Simulation summary

At the MACE-MPA-0 (machine-learned potential) level, CoAgNi4Al8 (P2/m, monoclinic) shows an incompressibility of 132 GPa.
At the DFT (r2SCAN) level, Mg2NiAg (Fm-3m, cubic) shows an incompressibility of 82 GPa.
According to MACE-MPA-0 (machine-learned potential), Sc4IrCu3 (P4/mmm) has an incompressibility of 95 GPa.
At the PBEsol+D3 level, CsNa2Bi (Fm-3m) (on the lattice of CsNa2Sb) shows an incompressibility of 22 GPa.
According to DFT-PBEsol, Pd5Ag2Sb (I4/mmm, tetragonal) has an incompressibility of 166 GPa.
According to MACE-MPA-0 (machine-learned potential), LaAuSe2 (Pnnm, orthorhombic) has an incompressibility of 41 GPa.
At the MACE-MPA-0 (machine-learned potential) level, TiFe3PtNi (Amm2, orthorhombic) shows an incompressibility of 173 GPa.
According to PET-OMAD-S+D3(BJ) (machine-learned potential), In3GaAl3Sb7 (R3m, rhombohedral) has an incompressibility of 51 GPa.
At the PET-OMat-S (machine-learned potential) level, Hf2Fe7 (C2/m) shows an incompressibility of 147 GPa.
According to DFT (r2SCAN), PdTeSe (Pmn21, orthorhombic) has an incompressibility of 74 GPa.
At the PET-MAD-S 1.6 (machine-learned potential) level, PdAuCu3 (C2/c, monoclinic) shows an incompressibility of 141 GPa.
According to PET-OMAD-S (machine-learned potential), MgRh4Al3 (Cmmm, orthorhombic) has an incompressibility of 174 GPa.
At the PET-MAD-S 1.6 (machine-learned potential) level, RaP2O6 (P-31m, trigonal) (at the lattice parameters of RaAs2O6) shows an incompressibility of 74 GPa.
At the DFT-PBEsol level, TaRu3 (Pm-3m) (on the lattice of VRu3) shows an incompressibility of 420 GPa.
At the DFT-PBEsol level, Tl8Al (I4/mmm) shows an incompressibility of 38 GPa.
According to DFT (r2SCAN), ordered Ta0.625Nb0.375N (Amm2, orthorhombic) has an incompressibility of 349 GPa.